r²SCAN on r²SCAN+rVV10 geometries gives one Ne atom in densified amorphous SiO2 (at one cell's bottleneck, centred 1.93 Å from the nearest atom of the undisturbed glass, closest contact Ne to O 2.20 Å) (remark: not checked against measurements; the glass is a bond-switching model) a percolation barrier for permeation through the glass, measured from the free gas of 1.27 eV and an E$_a$ for diffusion (highest transition state on the easiest route through the glass vs. the most stable site) of 1.22 eV.